DFT results

We ran DFT (r2SCAN) on ScHfAl (I4mm) and found that its bare intraband plasma frequency ħω_p is 3.88 eV, its lowest bare plasma energy over all polarisations is 2.82 eV, its lowest plasmon frequency is 15.50 eV, its localized surface plasmon resonance quality factor −ε$_{1}$/ε$_{2}$ at 633 nm is 0.17, its solar absorptivity of the opaque material is 42 % and its visible light transmittance of a 10 nm film is 24 %.
When LiY4S5 (I4/m) is calculated with DFT (r2SCAN), the bare intraband plasma frequency ħω_p is 4.60 eV, the lowest bare plasma energy over all polarisations is 3.94 eV, the lowest plasmon frequency is 2.43 eV, the width of the transparent region above the plasmon frequency is 1.52 eV, the localized surface plasmon resonance quality factor −ε$_{1}$/ε$_{2}$ at 633 nm is 1.9 and the solar absorptivity of the opaque material is 40 %.
When CaYPt$_{4}$In$_{2}$ (P$\bar{6}$m2) is calculated with DFT (r2SCAN), the bare intraband plasma frequency ħω_p is 4.70 eV, the lowest bare plasma energy over all polarisations is 3.98 eV, the lowest plasmon frequency is 11.62 eV, the localized surface plasmon resonance quality factor −ε$_{1}$/ε$_{2}$ at 633 nm is 0.31, the solar absorptivity of the opaque material is 37 % and the visible light transmittance of a 10 nm film is 33 %.
We ran DFT (r2SCAN) on Y$_{3}$ZnGa$_{3}$Sn$_{2}$ (P$\bar{6}$2m) and found that its bare intraband plasma frequency ħω_p is 3.18 eV, its lowest plasmon frequency is 13.89 eV, its solar absorptivity of the opaque material is 40 %, its visible light transmittance of a 10 nm film is 15 %, its bandwidth of hyperbolic dispersion is 0.00 eV and its mean ε2 over 800–2500 nm (interband only, no Drude term) is 33.